First-principles data

## CoCuAl2 (space group Imm2)
MACE-MPA-0 (machine-learned potential) results
remark: doubtful: it relaxed to a cell whose proportions differ from the given one's by over 8%
bulk modulus: 154 GPa

## antifluorite Mg2Sn (space group Fm-3m)
DFT (PBEsol) results
bulk modulus: 44 GPa
measured: bulk modulus = 41.3 GPa (Voigt average from measured stiffnesses)

## Ga2B4As3Bi3 (space group P3m1)
DFT (PBEsol) results
bulk modulus: 81 GPa

## HfCuNiAl (space group P63mc)
MACE-MPA-0 (machine-learned potential) results
bulk modulus: 143 GPa